Simulation summary

## α-cristobalite SiO2(101) with 4.9 Q³ silanols/nm², B atom (in B2H5; bonded to 3 H and B, and to O of the surface) of the adsorbed product of the step O-H* + B2H6 → O-B2H5* + H2, coverage = 0.61/nm2
r2SCAN on r2SCAN+rVV10 geometries results
remark: the product may have lower forms
Bader charge of B (ground state): 2.04 e
Bader charge of B (with the core hole, counting its charge): 0.71 e
adsorbate's gain of Bader electrons with the core hole (which overstates the charge transfer): 0.42

## self-trapped-hole peroxide state (q = +2) in low-density amorphous InGaZnO4 (ρ = 5.24 g/cm³), within a few Å of a VBM O site, initial bond lengths: O–Ga 1.88 Å, O–Zn 1.90 Å, O–In 2.06 Å
DD-PBE0 results
remark: a learned potential made the glass; not checked against measurements, and a related check on crystals missed; a single hole may be bound too weakly; one site in one model
effective correlation energy U: -0.37 eV